Formula; Case; Theory; Remark; Ta 4f7/2 relative binding energy (substrate line set to zero) [eV]
bare cubic TaN(100), distorted; "surface Ta atom (bonded to 5 N, and to N and Si of the adsorbate; 0.4 Å below the adsorbate-free surface's top heavy atom) beside reacted SiH3(NiPr2) (split into C6H16NSi (on N and Ta) and H (on Ta)), coverage 0.65 per nm²"; RPBE ΔSCF on r2SCAN+rVV10 geometries; "its lab check passed, but had no case like this; the thin slab distorts; the surface is metastable, as it has a lower form; the slab is probably too thin, so it may be 0.4 eV off; other products may be lower"; -0.08